Calculations on Ag4Ga3InSb4 (space group Pm, no. 6) with DFT-PBEsol yield a mean bond length between the Ga site and its 15 nearest neighbours of 3.305 Å.